Relaxed structures from a DFT study of these cases:
- solid Ta(C2H6NO)(NMe2)4 (C2H6NO has SMILES CN(C)[O-]); molecular crystal
- gaseous Ta(C2H6NO)(NMe2)4 (C2H6NO has SMILES CN(C)[O-])

They can include metastable forms, forms that only their symmetry keeps from distorting, and reference structures, such as a clean host or a free molecule. Many lattices were held, and may come from another functional.

The crystal (TaC10H30N5O), relaxed in rev-vdW-DF2 with the lattice free:
{"group": "Pca2_1", "cell": {"a": 16.978, "b": 11.901, "c": 16.112}, "sites": [["C", "4a", 0.0423, 0.5655, 0.2141], ["C", "4a", 0.0447, 0.8666, 0.8711], ["C", "4a", 0.0452, 0.388, 0.0472], ["C", "4a", 0.0498, 0.2477, 0.2992], ["C", "4a", 0.0507, 0.8225, 0.4024], ["C", "4a", 0.0562, 0.1036, 0.6169], ["C", "4a", 0.0715, 0.1721, 0.8248], ["C", "4a", 0.0811, 0.5376, 0.9577], ["C", "4a", 0.0818, 0.9113, 0.6456], ["C", "4a", 0.1095, 0.0652, 0.0633], ["C", "4a", 0.1483, 0.3912, 0.5256], ["C", "4a", 0.1529, 0.6194, 0.6994], ["C", "4a", 0.16, 0.5771, 0.2978], ["C", "4a", 0.1657, 0.7633, 0.0822], ["C", "4a", 0.1728, 0.4233, 0.7252], ["C", "4a", 0.1855, 0.0582, 0.3919], ["C", "4a", 0.2048, 0.1265, 0.16], ["C", "4a", 0.2265, 0.6953, 0.4997], ["C", "4a", 0.2283, 0.9205, 0.2952], ["C", "4a", 0.2335, 0.3317, 0.962], ["H", "4a", 0.0032, 0.3053, 0.2764], ["H", "4a", 0.0137, 0.5116, 0.2612], ["H", "4a", 0.0169, 0.5823, 0.5447], ["H", "4a", 0.0202, 0.5718, 0.9594], ["H", "4a", 0.0203, 0.5452, 0.152], ["H", "4a", 0.021, 0.1781, 0.6326], ["H", "4a", 0.0214, 0.8539, 0.4587], ["H", "4a", 0.0242, 0.8342, 0.9321], ["H", "4a", 0.0306, 0.6544, 0.228], ["H", "4a", 0.0481, 0.7297, 0.4021], ["H", "4a", 0.0486, 0.0858, 0.5495], ["H", "4a", 0.0506, 0.3232, 0.9977], ["H", "4a", 0.0539, 0.0208, 0.0528], ["H", "4a", 0.0551, 0.3469, 0.1074], ["H", "4a", 0.068, 0.9518, 0.88], ["H", "4a", 0.0692, 0.8395, 0.6865], ["H", "4a", 0.0712, 0.8838, 0.5806], ["H", "4a", 0.0719, 0.2825, 0.3587], ["H", "4a", 0.0728, 0.2648, 0.8212], ["H", "4a", 0.0836, 0.4804, 0.9029], ["H", "4a", 0.0902, 0.6098, 0.681], ["H", "4a", 0.0939, 0.8116, 0.8507], ["H", "4a", 0.0984, 0.2499, 0.2543], ["H", "4a", 0.1001, 0.1351, 0.7702], ["H", "4a", 0.103, 0.1454, 0.8813], ["H", "4a", 0.1047, 0.1515, 0.0376], ["H", "4a", 0.1119, 0.8514, 0.4015], ["H", "4a", 0.1125, 0.3971, 0.7069], ["H", "4a", 0.1195, 0.1251, 0.6249], ["H", "4a", 0.1202, 0.448, 0.5703], ["H", "4a", 0.122, 0.6075, 0.946], ["H", "4a", 0.1238, 0.4089, 0.463], ["H", "4a", 0.1239, 0.7432, 0.1321], ["H", "4a", 0.1274, 0.5316, 0.347], ["H", "4a", 0.1317, 0.3033, 0.541], ["H", "4a", 0.1318, 0.793, 0.0275], ["H", "4a", 0.138, 0.1159, 0.4103], ["H", "4a", 0.1457, 0.9311, 0.65], ["H", "4a", 0.1529, 0.6362, 0.7675], ["H", "4a", 0.1533, 0.6683, 0.3068], ["H", "4a", 0.1565, 0.0219, 0.0273], ["H", "4a", 0.1699, 0.3442, 0.9554], ["H", "4a", 0.1711, 0.44, 0.7931], ["H", "4a", 0.1766, 0.6943, 0.6681], ["H", "4a", 0.1882, 0.623, 0.4861], ["H", "4a", 0.1889, 0.7654, 0.5222], ["H", "4a", 0.1975, 0.001, 0.4453], ["H", "4a", 0.201, 0.2128, 0.1342], ["H", "4a", 0.2028, 0.8349, 0.1028], ["H", "4a", 0.2124, 0.3512, 0.7151], ["H", "4a", 0.2135, 0.8713, 0.2395], ["H", "4a", 0.2159, 0.9664, 0.7828], ["H", "4a", 0.2224, 0.5545, 0.2997], ["H", "4a", 0.2225, 0.1325, 0.2254], ["H", "4a", 0.2381, 0.3464, 0.4008], ["H", "4a", 0.2402, 0.1082, 0.3827], ["H", "4a", 0.2415, 0.86, 0.3461], ["H", "4a", 0.2444, 0.2425, 0.9783], ["H", "4a", 0.246, 0.7234, 0.9407], ["H", "4a", 0.2481, 0.0824, 0.6248], ["N", "4a", 0.0099, 0.8691, 0.3301], ["N", "4a", 0.0188, 0.1343, 0.3107], ["N", "4a", 0.0338, 0.0081, 0.668], ["N", "4a", 0.1006, 0.4795, 0.0344], ["N", "4a", 0.1279, 0.5491, 0.2159], ["N", "4a", 0.1294, 0.0684, 0.1514], ["N", "4a", 0.1648, 0.9965, 0.3175], ["N", "4a", 0.1996, 0.5211, 0.6792], ["N", "4a", 0.2138, 0.6665, 0.0611], ["N", "4a", 0.2337, 0.4062, 0.5252], ["O", "4a", 0.0527, 0.8375, 0.2556], ["O", "4a", 0.146, 0.4328, 0.1959], ["Ta", "4a", 0.0634, 0.0066, 0.2464], ["Ta", "4a", 0.2036, 0.5087, 0.1018]]}

A free molecule (10 C, 30 H, 5 N, 1 O and 1 Ta atoms), relaxed in rev-vdW-DF2:
47
pbc="F F F"
H 1.645 -2.787 -1.58
H -0.084 -2.644 -1.148
H 1.06 -3.432 -0.021
H 2.712 -2.046 1.18
H 2.743 -0.282 0.882
H 3.299 -1.417 -0.383
H -3.698 -1.115 -1.072
H -2.476 -1.983 -0.088
H -2.602 -2.282 -1.849
H -1.848 -0.679 -3.424
H -1.279 0.927 -2.876
H -3 0.475 -2.708
H 1.418 3.192 -2.031
H -0.103 3.128 -1.081
H -0.104 2.764 -2.836
H 0.974 0.667 -3.617
H 1.739 -0.403 -2.408
H 2.451 1.199 -2.78
H -3.3 -0.924 1.89
H -2.729 0.703 1.41
H -2.409 0.088 3.054
H -0.804 -1.717 3.369
H 0.108 -2.343 1.963
H -1.625 -2.746 2.174
H 0.451 2.336 3.387
H 1.574 0.928 3.409
H -0.177 0.664 3.135
H 2.099 2.425 0.11
H 2.861 2.076 1.695
H 1.67 3.415 1.558
O -0.358 1.891 0.884
N 1.2 -1.312 -0.116
N -1.689 -0.446 -1.316
N 0.7 1.241 -1.577
N -1.209 -0.763 1.511
C 0.937 -2.601 -0.746
C 2.549 -1.256 0.418
C -2.66 -1.506 -1.057
C -1.958 0.102 -2.643
C 0.463 2.641 -1.887
C 1.499 0.644 -2.637
C -2.463 -0.2 1.981
C -0.863 -1.941 2.28
C 0.661 1.342 2.954
C 1.94 2.408 1.193
N 0.874 1.449 1.506
Ta -0.192 0.117 -0.065

A free molecule (10 C, 30 H, 5 N, 1 O and 1 Ta atoms), relaxed in rev-vdW-DF2:
47
pbc="F F F"
H 2.16 -2.489 -1.441
H 0.386 -2.354 -1.624
H 1.08 -3.418 -0.366
H 2.183 -2.405 1.586
H 2.232 -0.624 1.736
H 3.25 -1.453 0.519
H -1.72 -1.686 -3.108
H -0.527 -0.351 -3.108
H -2.276 -0.005 -3.292
H -3.768 -0.411 -1.464
H -3.146 -0.926 0.13
H -3.141 -2.063 -1.251
H 0.733 3.092 -2.225
H -0.868 2.41 -1.829
H -0.068 1.992 -3.374
H 2.511 -0.082 -1.743
H 2.69 1.627 -2.238
H 1.898 0.472 -3.333
H -2.061 -0.037 3.474
H -3.281 -0.259 2.206
H -2.213 1.179 2.163
H -2.299 -2.487 1.731
H -1.129 -2.168 3.034
H -0.548 -2.597 1.394
H 1.835 1.368 3.186
H 0.156 0.744 3.116
H 0.457 2.522 3.205
H 1.771 2.667 -0.22
H 2.823 2.356 1.196
H 1.539 3.615 1.298
O -0.446 1.896 0.824
N 1.182 -1.338 0.055
N -1.654 -0.544 -1.325
N 0.733 1.041 -1.643
N -1.272 -0.619 1.586
C 1.198 -2.448 -0.891
C 2.26 -1.454 1.02
C -1.529 -0.644 -2.777
C -2.988 -1.007 -0.949
C 0.103 2.178 -2.292
C 2.01 0.747 -2.261
C -2.246 0.105 2.387
C -1.309 -2.029 1.946
C 0.82 1.558 2.806
C 1.808 2.632 0.872
N 0.876 1.6 1.34
Ta -0.205 0.096 -0.056
